Calculated properties

Pt5Ag3 (R-3m) was studied in r2SCAN meta-GGA, where its ρ equals 17.06 g/cm³, its ⟨d_NN⟩ equals 2.789 Å, its cell parameter a equals 5.578 Å, its unit-cell parameter c equals 14.08 Å and its ⟨d⟩ from the Ag site to its 12 NNs equals 2.817 Å.